Compound & Symmetry & System & Functional & Remark & Result \\
\hline
Ge2 La2 Si1 & #12 & - & r2SCAN & - & formation energy -0.81 eV/atom \\
Ag3 Li1 O2 & #72 & - & HSE06 & - & theoretical band-gap energy 1.84 eV \\
Cs1 H2 K1 O2 & #4 & - & HSE06 & - & theoretical direct band gap 5.47 eV \\
Cs2BeO2 & P21/c & - & r2SCAN & - & modulus of rigidity 7 GPa; Young's modulus E 20 GPa \\
rock-salt TiC & Fm-3m & type: zinc blende & r2SCAN & - & relative energy of the sphalerite-type modification 669 meV/atom \\
(11$\bar{2}$0) In1 Ni5 surface & #191 & - & r2SCAN & - & surface formation energy 1.61 J/m^2 \\
L11 NiCu & #166 & - & r2SCAN & the magnetic order is undecided & net magnetization 0.00 μB per atom \\
La6 Mo1 O12 & #148 & - & r2SCAN & - & net magnetization 0.00 μB per atom \\
Ba3 Bi1 O6 & #14 & - & r²SCAN+rVV10 & - & bulk modulus B 85 GPa \\
Ce1 Ga2 Ni1 & #65 & - & r2SCAN & not an altermagnet & degree of spin polarisation of a current flowing in the best direction 0.00 %; max. AM spin splitting 0.00 eV; mean altermagnetic band splitting 0.000 eV \\
Co2 Fe1 Y2 & #71 & - & r2SCAN & - & ρ 6.46 g/cm3; energy above the convex hull of competing phases 56 meV/atom; cohesive energy E$_{c}$ 4.55 eV/atom; DOS at the Fermi level 0.65 per eV per atom \\
(20$\bar{2}$1) epsilon-Fe$_{3}$C surface & - & - & r2SCAN & - & WF 4.18 eV \\